Computed values

## Cu4Si [I4/m], (110) surface, 7.9 Å film
r2SCAN-L results
work function φ: 4.00 eV

## tetragonal Sr3CaS4 [P4/mmm], (110) slab, 8.8 Å film
PBEsol results
electron affinity: 2.20 eV

## rhombohedral Cd3HgS2Se2 [R3m]
PBEsol results
bulk elastic modulus: 56 GPa

## trigonal Ir5Pd [P-3m1], (10-10) slab, 4.7 Å film
r²SCAN results
DOS near EF (about ±0.2 eV): 1.453 states/eV per atom

## CrPO5, Si_P in a sheet, 1 in 4
HSE12s results
remark: doubtful
VBM depth below vacuum: 9.06 eV

## tetragonal Ge3Si2C [I-4m2], (100) slab, 5.5 Å film, hydrogen-capped
MACE-MPA-0 (machine-learned potential) results
surface energy referenced to the bulk and molecular H2: -0.201 J/m2

## tetragonal In2Ga4P3As3 [P-4m2], neutral H_i, 24-atom cell, from the pure elements
HSE06 results
remark: doubtful: it includes the strain energy of another functional's geometry
E_f: 1.83 eV

## TaWMo14 [P4/mmm], Nb substituting for Mo (site 3 of 5), 1 in 28
r2SCAN+SOC results
remark: doubtful: it includes the strain energy of another functional's geometry
energy of substitution: -0.40 eV

## tetragonal Ba2Ga3Sn5 [P-4m2], neutral V_Sn (site 3 of 4), 30-atom cell
r²SCAN results
mean outward relaxation of the nearest neighbours around the defect: -0.102 Å
largest host-atom relaxation distance: 0.148 Å

## orthorhombic Ca2Y4Au4ZnAgIn6 [Imm2]
N12 results
DOS near EF (about ±0.4 eV): 0.397 states/eV per atom
mixing energy relative to CaY2Au2AgIn3 and CaY2Au2ZnIn3 in the Imm2 structure: -3.283 meV atom⁻¹

## monoclinic SnMoSe3Te [Pm]
rev-vdW-DF2 results
DOS near EF (about ±0.2 eV): 0.548 states/eV per atom

## WRuNi2 [I4/mmm], (100) surface, 5.4 Å film
optPBE-vdW results
theoretical energy band gap: 0.00 eV

## Cu3PS4 [Pmn21], Pd substituting for Cu (site 1 of 2), 1 in 12
PET-OMat-S (machine-learned potential) results
energy of substitution: 0.63 eV

## monoclinic Mg3Y2Si3N8 [Pm], neutral V_Mg (site 2 of 2), 32-atom cell, from the pure elements
HSE06 results
remark: doubtful: it includes the strain energy of another functional's geometry
E_f: 4.98 eV

## monoclinic NaLiCaBr4 [Cm]
HSE06 results
theoretical energy band gap: 5.73 eV

## Mg2C3 [Pnnm], Fe substituting for Mg, 1 in 16
PBEsol+SOC results
cell spin magnetic moment: 3.999 μ_B
largest atomic spin magnetic moment: 3.157 μ_B
largest single-atom μ_orb (magnitude): 0.117 μ_B